Computed values

| formula | system | functional | remark | potential energy relative to the slab at rest and the projectile at infinity [eV] |
|---|---|---|---|---|
| clean MgO(100) surface | one impact of a neutral 50 eV Ar atom, incident along the normal, on a line that passes 1.09 Å from O at the top and 1.11 Å from Mg at the top, slab at 0 K, at the moment of the greatest force on the projectile | r2SCAN+rVV10 on r2SCAN geometries | not checked against measurements; one trajectory, not a mean | 19.25 |
| bare Si(100) p(2x2) slab with tilted dimers | one impact of a neutral 25 eV Br atom, incident along the normal, on a line that passes 1.79 Å from Si at the top and 0.84 Å from Si 1.4 Å below the top, slab at 0 K, at the moment of the greatest force on the projectile | r2SCAN+rVV10 on r2SCAN geometries | not checked against measurements; one trajectory, not a mean | 1.48 |
| bare monoclinic HfO2(-111) | one impact of a neutral 25 eV F atom, incident along the normal, on a line that passes 0.80 Å from O 1.2 Å below the top and 1.59 Å from Hf 1.2 Å below the top, slab at 0 K, at the moment of the greatest force on the projectile | DFT (r2SCAN) | not checked against measurements; one trajectory, not a mean | 9.46 |
| bare Mo(110) | one impact of a neutral 50 eV Ar atom, incident at 55° from the normal, on a line that passes 1.26 Å from Mo at the top and 1.00 Å from Mo at the top, slab at 0 K, at the moment of the greatest force on the projectile | PBEsol on r2SCAN geometries | not checked against measurements; one trajectory, not a mean | 17.80 |